Calculated properties

We ran PET-OMat-S (machine-learned potential) on In4GaAs2Sb3 (Imm2) and found that its lowest optical phonon at the zone centre (negative if imaginary) is 32.71 cm⁻¹.

When Nb3Se (Pm-3n) is calculated with mBEEF, the volume is 17 Å³/atom.

We ran DFT (LDA) on Ca3Pd2Ag (P4/mmm) and found that its density of states within about 0.2 eV of the Fermi level is 0.368 states/eV per atom.

We ran BLYP on a (100)-oriented SrRhCoSi2 surface (I-4m2) (4.0 Å thin film) and found that its density of states within about 0.2 eV of the Fermi level is 0.753 states/eV per atom.

We ran DFT (r2SCAN) on SrCa3Au2Zn6 (Pm) and found that its formation energy is -0.5 eV/atom.

We ran hybrid DFT (HSE06) on a Pb atom occupying a Ge lattice site in stannite-type Cu2ZnGeTe4 (site fraction 1/4) (remark: doubtful: it includes the strain energy of another functional's geometry) and found that its substitution energy is 0.4 eV.

We ran PET-OMat-S (machine-learned potential) on ZnTaVO6 (Cm) and found that its volume is 12 Å³/atom.

When a (101)-oriented CaSc4Zn5 surface (P4/mmm) (9.9 Å thin film) is calculated with hybrid DFT (HSE06), the density of states within about 0.2 eV of the Fermi level is 0.619 states/eV per atom.

We ran DFT (LDA) on a neutral Cu vacancy in KCuTe (P-6m2) (24-atom cell, from the pure elements) (remark: doubtful: it includes the strain energy of another functional's geometry) and found that its formation energy is 0.1 eV.

We ran SevenNet-0+D3(BJ) (machine-learned potential) on InSb2S4Cl (C2/m) and found that its formation energy is -0.6 eV/atom.

When Ru3CuAl6 (Amm2) is calculated with DFT (LDA) (remark: doubtful: it includes the strain energy of another functional's geometry), the formation energy is -0.5 eV/atom.

We ran rMS-RPBEl on Ga substituting for Co in C15 NbCo2 (Fd-3m) (1 in 16) and found that its density of states within about 0.4 eV of the Fermi level is 1.364 states/eV per atom.